| Formula | Symmetry | Theory | Remark | Result | measured |
|---|---|---|---|---|---|
| monoclinic Ti6IrCu | P2_1/m, no. 11 | r2SCAN meta-GGA | the magnetic order is undecided | maximum on-site magnetic moment 0.48 μB; net magnetization 0.00 T; absolute DOS spin polarization at E_F 0.00 %; ferromagnetic stabilization energy relative to the lowest competing magnetic order -3 meV per magnetic atom | - |
| monoclinic ScMoSbO6 | Pc, no. 7 | r2SCAN+rVV10 | - | maximum on-site magnetic moment 0.56 μB; net magnetization 0.00 T | - |
| trigonal MnCo3Ni4B4 | P-3m1, no. 164 | r2SCAN meta-GGA | the magnetic order is undecided | maximum on-site magnetic moment 3.54 μB; net magnetization 0.34 T; absolute DOS spin polarization at E_F 7 %; ferromagnetic stabilization energy relative to the lowest competing magnetic order 1 meV per magnetic atom | - |
| tetragonal SrSc2O2 | P4/nmm, no. 129 | r2SCAN meta-GGA | the magnetic order is undecided | maximum on-site magnetic moment 0.06 μB; net magnetization 0.02 T; absolute DOS spin polarization at E_F 3 % | - |
| tetragonal BaMnTaO5 | P4/mmm, no. 123 | r2SCAN+U | - | maximum on-site magnetic moment 3.24 μB; net magnetization 0.00 T; ferromagnetic stabilization energy relative to the lowest competing magnetic order -83 meV per magnetic atom | - |
| orthorhombic thulium orthoferrite | - | r2SCAN+U | 4f moments left out | maximum on-site magnetic moment 3.93 μB; net magnetization 0.00 T; ferromagnetic stabilization energy relative to the lowest competing magnetic order -202 meV per magnetic atom | saturation magnetisation 0.014 T (orthorhombically distorted perovskite) |
| hexagonal ThIr3B2 | P6/mmm, no. 191 | r2SCAN meta-GGA | the magnetic order is undecided | maximum on-site magnetic moment 0.10 μB; net magnetization 0.00 T; absolute DOS spin polarization at E_F 0.00 %; ferromagnetic stabilization energy relative to the lowest competing magnetic order -3 meV per magnetic atom | - |
| CuMnGaO4 | Imma | r2SCAN+rVV10 | - | maximum on-site magnetic moment 2.77 μB; net magnetization 0.49 T; ferromagnetic stabilization energy relative to the lowest competing magnetic order 1.3 meV per magnetic atom | - |
| Cr2Si5O12 | P1 | r2SCAN+U | - | maximum on-site magnetic moment 2.92 μB; net magnetization 0.00 T; ferromagnetic stabilization energy relative to the lowest competing magnetic order -244.1 meV per magnetic atom | - |
| monoclinic Ru2O5 | C2/c, no. 15 | r2SCAN+U | - | maximum on-site magnetic moment 1.26 μB; net magnetization 0.00 T; ferromagnetic stabilization energy relative to the lowest competing magnetic order -299 meV per magnetic atom | - |
| monoclinic YSnVS5 | P2_1/m, no. 11 | r2SCAN+rVV10 | - | maximum on-site magnetic moment 1.61 μB; net magnetization 0.00 T; ferromagnetic stabilization energy relative to the lowest competing magnetic order -61 meV per magnetic atom | - |
| monoclinic Ag2ZnRuO4 | P2/m, no. 10 | r2SCAN meta-GGA | - | maximum on-site magnetic moment 1.11 μB; net magnetization 0.00 T; ferromagnetic stabilization energy relative to the lowest competing magnetic order -20 meV per magnetic atom | - |
| Zn9Ti3V4N16 | P-4 | r2SCAN meta-GGA | the magnetic order is undecided | maximum on-site magnetic moment 0.27 μB; net magnetization 0.05 T; absolute DOS spin polarization at E_F 74 %; ferromagnetic stabilization energy relative to the lowest competing magnetic order 3 meV per magnetic atom | - |
| orthorhombic CsEuMgF6 | Imma, no. 74 | r2SCAN+rVV10 | the magnetic order is undecided | maximum on-site magnetic moment 5.92 μB; net magnetization 0.48 T; ferromagnetic stabilization energy relative to the lowest competing magnetic order 0.0 meV per magnetic atom | - |
| monoclinic CrVF8 | P2, no. 3 | r2SCAN+U+rVV10 | - | maximum on-site magnetic moment 2.39 μB; net magnetization 0.00 T; ferromagnetic stabilization energy relative to the lowest competing magnetic order -6 meV per magnetic atom | - |
| monoclinic MnFeSnSe3 | Pm, no. 6 | r2SCAN+rVV10 | the magnetic order is undecided | maximum on-site magnetic moment 4.39 μB; net magnetization 0.00 T; absolute DOS spin polarization at E_F 3 %; ferromagnetic stabilization energy relative to the lowest competing magnetic order -119 meV per magnetic atom | - |
| monoclinic Zr2RuO6 | P2_1/c, no. 14 | r2SCAN meta-GGA | - | maximum on-site magnetic moment 1.09 μB; net magnetization 0.00 T; ferromagnetic stabilization energy relative to the lowest competing magnetic order -28 meV per magnetic atom | - |
| rhombohedral Co3NiCu6 | R3m, no. 160 | r2SCAN meta-GGA | the magnetic order is undecided | maximum on-site magnetic moment 1.98 μB; net magnetization 0.00 T; absolute DOS spin polarization at E_F 0.00 %; ferromagnetic stabilization energy relative to the lowest competing magnetic order -1 meV per magnetic atom | - |
| triclinic NiSc2SbO6 | P-1, no. 2 | r2SCAN+U+rVV10 | - | maximum on-site magnetic moment 1.69 μB; net magnetization 0.00 T; ferromagnetic stabilization energy relative to the lowest competing magnetic order -27 meV per magnetic atom | - |
| monoclinic CuTiO2(SeO3) | P2_1/c, no. 14 | r2SCAN+rVV10 | - | maximum on-site magnetic moment 0.64 μB; net magnetization 0.00 T; ferromagnetic stabilization energy relative to the lowest competing magnetic order -15.6 meV per magnetic atom | - |
| hexagonal HfCrAs | P-62m, no. 189 | r2SCAN meta-GGA | - | maximum on-site magnetic moment 2.70 μB; net magnetization 0.60 T; absolute DOS spin polarization at E_F 63 %; ferromagnetic stabilization energy relative to the lowest competing magnetic order 44 meV per magnetic atom | - |
| Mn3Si2O10 | Pnnm | r2SCAN+U | - | maximum on-site magnetic moment 2.50 μB; net magnetization 0.27 T; ferromagnetic stabilization energy relative to the lowest competing magnetic order -21 meV per magnetic atom | - |
| cubic tantalum(IV) oxide | Fm-3m, no. 225 | r2SCAN meta-GGA | - | maximum on-site magnetic moment 0.50 μB; net magnetization 0.38 T; absolute DOS spin polarization at E_F 100 %; ferromagnetic stabilization energy relative to the lowest competing magnetic order 11 meV per magnetic atom | - |
| La3Mn2Os3O14 | C2 | r2SCAN+U | - | maximum on-site magnetic moment 4.07 μB; net magnetization 0.00 T; ferromagnetic stabilization energy relative to the lowest competing magnetic order -174 meV per magnetic atom | - |